| Formula | Symmetry | Theory | Result |
|---|---|---|---|
| HfAuCuZn | F-43m | WC | V/N 15.9 A^3/atom |
| As1 Ca3 I2 Mg1 P1 | Pm, No. 6 | GGA-PBEsol | direction-averaged hole mass m<sub>h</sub> (harmonic mean) 0.544 m_e; Voigt–Reuss–Hill shear modulus 19.58 GPa; E<sub>Hill</sub> 49.02 GPa; ω<sub>max</sub>(Γ) of the simulation cell 296.5 cm⁻¹; Ca<sub>4</sub>PAsI<sub>2</sub>–Mg<sub>4</sub>PAsI<sub>2</sub> mixing energy (P2/m endmembers as reference) -14.22 meV/atom; ν (Hill average) 0.252 |